Computed values

PBE+D3 run on Mg3Zn2O5 in C2/m, (100) surface, 8.7 Å film finished: calculated band-gap energy = 0.00 eV
DFT (PBEsol) run on ThN (thorium mononitride), (001)-oriented film, about 13 Å thick, with La for the outermost Th finished: calculated band-gap energy = 0.00 eV